First-principles data

| formula | symmetry | case | functional | remark | surface energy [J/m^2] |
|---|---|---|---|---|---|
| Mn5Ir | P-62m | (10-10) surface, 3.8 Å film | r²SCAN | doubtful: it includes the strain energy of another functional's geometry | 1.64 |
| cubic MgNbRuAl | No. 216 | (1 1 0)-oriented surface, 8.8-Å-thick slab | r²SCAN | - | 2.01 |
| Sc6Se2S3 | C2/m | (010) surface, 11.0 Å film | r²SCAN+D3(BJ) | doubtful: it includes the strain energy of another functional's geometry | 1.28 |
| monoclinic IrTe5 | No. 12 | (0 1 0)-oriented surface, 8.1-Å-thick slab | LDA | doubtful: it includes the strain energy of another functional's geometry | 0.83 |